The band of the O-H stretch of OH bonded to Hf and Si (one mode per cell) at the reacting site before the step Hf-O-H* + Hf(NMe2)4 → Hf-O-Hf(NMe2)3* + HNMe2 (earlier: HfCl4 binds at O-H and loses Cl as HCl, then H2O replaces the grafted group's Cl with OH, releasing HCl (three times)) on α-cristobalite SiO₂(101) slab bearing 4.9 single silanols (≡Si-OH) per square nanometer of surface (1.6 nm² surface cell) was studied in rev-vdW-DF2, where its mean length of the stretching bonds equals 0.979 Å.
Within rev-vdW-DF2, the surface reaction CH₃CH(CH₃)OH(ad) → CH₃CH(CH₃)O(ad) + H(ad) on ethylbenzene-modified Mo(110) (1.7 molecules nm⁻²) (1.75 nm² cell, PhEt: ethylbenzene) (remark: this method missed its lab check on clean surfaces' barriers; the search may have missed a lower arrangement of the layer; any barrier to entering the layer is left out) is found to have an energy of the transition state relative to the gas-phase reactant of -0.57 eV.
Within LAK on r2SCAN geometries, an In atom (bonded to 5 O at 2.05 to 2.20 Å) in In-Ga-Zn oxide (amorphous, 3:2:1 metal atomic ratio) (sample 5, generated by quenching, no defect introduced) (remark: such values missed their lab check, which had only other elements; a learned potential made the glass) is found to have a quadrupole coupling C_Q of ¹¹⁵In of 285 MHz.
Within RPBE, a 6-atom Pd cluster on θ-TaN(0001), with a full layer of NH in the places of the next N (unreacted with the surface) (remark: the same calculation in r2SCAN+rVV10 missed its lab check; a lower flat form between the capping groups may have been missed; a larger cell may hold a lower, longer shape; an idealized termination) is found to have an energy of the heaped or upright form less the flat-lying form of -1.35 eV.
A vacant Si site at the Frank partial dislocation of vacancy type in silicon (Si) (Fd3̄m) (Burgers vector 1/3⟨111⟩, line along ⟨110⟩, fault plane (111), core structure: 5/7 ring, with every atom fourfold, one defect per 15.4 Å of line) was studied in HSE06 on r2SCAN geometries (remark: the same calculation in r2SCAN missed its lab check; may include the metastable core's own relaxation), where its binding energy to the dislocation (positive if they attract, charge 0) equals 2.85 eV, its binding energy to the dislocation (positive if they attract, charge +1) equals 3.19 eV and its binding energy to the dislocation (positive if they attract, charge -1) equals 2.90 eV.
A C atom (in C9H17N2Zr; bonded to 3 H and N; one of 4 alike) of the adsorbed product of the step O-H* + ZrCp(NMe2)3 → O-Zr(C5H5)(NMe2)2* + HNMe2 on hydroxylated monoclinic HfO2(-111), with 2.3 terminal OH, 2.3 bridging OH and 2.3 H2O per nm² (coverage 0.76 per nm²) was studied in HSE06 ΔSCF on r2SCAN+rVV10 geometries (remark: not checked against measurements; the product may have lower forms), where its core-level C 1s binding-energy shift (relative to C bonded to 3 H and N in gaseous ZrCp(NMe2)3) equals -0.75 eV.
Interstitial W in α-alumina (R3̄c) (net magnetization 1 μB (q = -1), 0 μB (q = -2)) was studied in HISS (remark: one charge is never the lowest (negative U); such values missed their lab check), where its vertical emission energy if radiative (electron capture at charge -1) equals 0.68 eV, its vertical photoionization energy (electron release from charge -2) equals 2.92 eV, its vertical emission energy if radiative (hole capture at charge -2) equals 6.53 eV and its vertical photoionization energy (hole release from charge -1) equals 8.77 eV.
Within RPBE//rev-vdW-DF2, CHCHCHCHCH_ads → CHCHCHCHC_ads + H_ads on silicon-terminated Mo₅Si₃(110) is found to have an activation barrier from the adsorbed reactant of 0.85 eV.
Within r2SCAN, an O atom (bonded to 4 In; 3.16 Å from the defect) at interstitial H (charge -1; as H on metal; nearest metals Zn at 1.9 Å, In at 1.9 Å, In at 2.1 Å, In at 3.1 Å and In at 3.2 Å) in In-Ga-Zn oxide (amorphous, 3:1:1 metal atomic ratio) (remark: such values missed their lab check; a learned potential made the glass; usually not the lowest form at this charge; includes a lasting rearrangement of the glass) is found to have a quadrupole coupling C_Q of ¹⁷O of 3.90 MHz and a field-gradient asymmetry η of 0.48.
Vacancy-mediated migration of vanadium in IrAl (Pm3̄m) (on the Al sublattice, in a pair with one Al vacancy) was studied in r2SCAN, where its Bader charge of V (in the lowest state) equals 1.23 e, its magnetic moment of V (in the lowest state) equals 1.77 μB, its relaxation volume (in the lowest state) equals -5.4 Å³, its shortest V-Ir distance (in the lowest state) equals 2.59 Å and its shortest V-Al distance (in the lowest state) equals 2.95 Å.
a polar o-phase (Pca21) HfO₂ (100) film with 6 layers of metal ions and vacuum on both sides (c-axis polarization, clean 1×2 cell, 1 substitutional Ba on Hf and 1 O vacancy per 51 Å² cell, dopants at mid-thickness) was studied in r2SCAN+rVV10 (remark: not checked against measurements; the k-mesh can miss a band edge), where its ionisation energy (face with the higher vacuum level) equals 7.67 eV, its ionisation energy (face with the lower vacuum level) equals 6.72 eV, its electron affinity (face with the higher vacuum level) equals 4.23 eV, its electron affinity (face with the lower vacuum level) equals 3.28 eV and its calculated band gap (counting any surface states) equals 3.44 eV.
Within LAK on r2SCAN geometries, a Zn atom (bonded to 4 O; 3.86 Å from the defect) at an O vacancy holding one H (charge -1; as H on metal; the missing O was bonded to 4 Zn; nearest metals Zn at 1.9 Å, Zn at 1.9 Å, Zn at 2.0 Å, Zn at 2.5 Å and In at 3.0 Å) in amorphous indium zinc oxide with an atomic In:Zn ratio of 1:5 (remark: such values missed their lab check; a learned potential made the glass; it may ionize in a larger cell; metals trap two of the electrons, and in HSE06 such forms are almost never as stable as charge +1) is found to have a quadrupole coupling C_Q of ⁶⁷Zn of 35.1 MHz.
Within HISS, interstitial hydrogen in amorphous indium gallium tin oxide (In:Ga:Sn = 4:1:1) (155-atom model no. 5, E_F = E_CBM, chemical potential from ½H₂) (remark: a learned potential made the glass; the activation energy is too high, to judge by measurements on In-Ga-Zn oxides) is found to have a lowest formation energy plus long-range migration barrier (charge +1) of 0.14 eV.
An O atom (bonded to 2 In and 2 Zn; 2.60 Å from the defect) at an O vacancy (charge +2; the missing O was bonded to 2 In and 2 Zn; nearest metals Zn at 2.2 Å, In at 2.5 Å, In at 2.6 Å, Zn at 2.7 Å and Zn at 3.1 Å) in amorphous indium zinc oxide with an atomic In:Zn ratio of 1:2 was studied in r2SCAN (remark: such values missed their lab check; a learned potential made the glass), where its quadrupole coupling C_Q of ¹⁷O equals -2.59 MHz and its field-gradient asymmetry η equals 0.64.
The reaction Ge-Se + NH3 → Ge-NH2 + H-Se of one molecule with one Ge-Se bond in a-GeSe₂ (site selected as typical, Ge–Se distance 2.4 Å, first shell of 4 Se for the attacked Ge and 2 Ge for the leaving Se, Ge–Se–Ge = 101°) was studied in r2SCAN+rVV10 (remark: a learned potential made the glass; the highest of 2 saddles; a higher saddle may lie on the way), where its zero-point correction to the transition-state energy (relative to the free gas and the empty glass) equals -0.03 eV.
Within transition-state theory on RPBE with PBEsol's prefactor, a single In adatom at an A step (with a square microfacet) of Ru(0001) (remark: the same calculation in r2SCAN+rVV10 missed its lab check on barriers) is found to have a rate per path of hopping along the step's foot (25 °C) of 7.5e+06 s⁻¹, a rate per path of hopping along the step's foot (100 °C) of 9.7e+07 s⁻¹, a rate per path of hopping along the step's foot (250 °C) of 1.8e+09 s⁻¹ and a rate per path of hopping along the step's foot (400 °C) of 9e+09 s⁻¹.
the gas-phase dissociative electron attachment e⁻ + SiCl3(iPr-amd) → SiCl2(iPr-amd) + Cl⁻ (iPr-amd: N,N'-diisopropylacetamidinato) was studied in r2SCAN-D4//ωB97X-D3(BJ) (remark: not checked against measurements), where its thermochemical threshold energy at 0 K equals 0.78 eV.
A Be dopant on a Zr site in monoclinic zirconia (total magnetic moment 0 μB for q = 0 and 1 μB for q = -1, metastable configuration at q = 0) was studied in HISS (remark: it has rearranged away from the named sites; the same atoms are lower as another defect; a lower electronic state was found; one charge is never the lowest (negative U); from an extrapolated curve; such values missed their lab check), where its relaxation energy (charge -1, from the geometry of charge 0) equals 4.74 eV and its Huang Rhys factor (charge -1, from the geometry of charge 0) equals 130.
An O atom (bonded to 2 In and 1 Ga; 2.83 Å from the defect) at an O vacancy (charge 0; the missing O was bonded to 1 In and 2 Ga; nearest metals In at 1.8 Å, Ga at 1.8 Å, Ga at 2.7 Å, Ga at 3.0 Å and In at 3.6 Å) in amorphous indium gallium oxide with an atomic In:Ga ratio of 2:1 was studied in r2SCAN (remark: such values missed their lab check; a learned potential made the glass; the structure isn't a minimum in HSE06; it may ionize in a larger cell), where its quadrupole coupling C_Q of ¹⁷O equals 5.36 MHz and its field-gradient asymmetry η equals 0.40.
An O atom (neighbours Zn at 2.00 Å (which has 4 O), In at 2.11 Å (5 O), In at 2.19 Å (6 O), In at 2.41 Å (5 O); 3.24 Å from the defect) at an O vacancy (charge 0; the missing O was bonded to 3 In; nearest metals In at 1.7 Å, In at 1.8 Å, In at 2.1 Å, In at 3.5 Å and In at 3.8 Å) in amorphous In-Zn oxide (In:Zn = 5:1) (1 eV broadening, energy scale calibrated to ZnO's measured peak) was studied in LAK with a full core hole on r2SCAN geometries (remark: not checked against measurements; a learned potential made the glass; it may ionize in a larger cell), where its peak cross-section of the O K-edge absorption (1st of 4 peaks) equals 0.94 Mb, its peak cross-section of the O K-edge absorption (2nd of 4 peaks) equals 0.68 Mb, its peak cross-section of the O K-edge absorption (3rd of 4 peaks) equals 0.61 Mb and its peak cross-section of the O K-edge absorption (4th of 4 peaks) equals 0.38 Mb.
The vacancy–Mg complex (V_In–Mg_In) in bixbyite indium oxide (In sites: CN = 6 to O, d_avg = 2.18 Å, and CN = 6 to O, d_avg = 2.19 Å, M = 2 μB (q = 0), 1 μB (q = -1)) was studied in HSE06, where its mass-weighted displacement ΔQ between the charge states (0/-1) equals 4.56 amu^½ Å and its largest displacement of an atom between the charge states (0/-1) equals 0.61 Å.
Within r2SCAN, a free-standing 0.62 nm thick (010) film of TiSi2 (Fddd) (with a the shortest axis and c the longest, 9 atomic layers, both faces Si-terminated and cut 0.72 Å above the next Ti layer, with 4.9 O atoms/nm² adsorbed in an ordered layer on the top face, 300 K, current along [10-1]) (remark: not checked against measurements; very sensitive to the Fermi level) is found to have a ballistic conductance per width (Fermi level shifted by -0.2 eV) of 1.44 G₀/nm, a ballistic conductance per width (Fermi level shifted by -0.1 eV) of 1.01 G₀/nm, a ballistic conductance per width (Fermi level shifted by +0.1 eV) of 2.30 G₀/nm and a ballistic conductance per width (Fermi level shifted by +0.2 eV) of 2.81 G₀/nm.
Within transition-state theory with Eckart tunneling on PW6B95-D3(BJ)//ωB97X-D3(BJ), gas-phase ligand exchange between SiH₂I₂ and SnCl₄ to form SiHClI₂ and SnHCl₃ (remark: not checked against measurements) is found to have a log10 of the rate constant in cm³ molecule⁻¹ s⁻¹ (100 °C, high-pressure limit) of -31.1, a log10 of the rate constant in cm³ molecule⁻¹ s⁻¹ (200 °C, high-pressure limit) of -27.8, a log10 of the rate constant in cm³ molecule⁻¹ s⁻¹ (300 °C, high-pressure limit) of -25.7 and a log10 of the rate constant in cm³ molecule⁻¹ s⁻¹ (400 °C, high-pressure limit) of -24.2.
Si on B's site next to a vacancy of B in BN (F-43m) (in its lowest form at each charge) was studied in HSE06 (remark: not checked against measurements), where its transition level above valence band (-1/-2) equals 2.98 eV, its pressure coefficient of the transition level's height above the valence band (-1/-2) equals 6 meV/GPa and its pressure coefficient of the transition level's depth below the conduction band (-1/-2) equals -3 meV/GPa.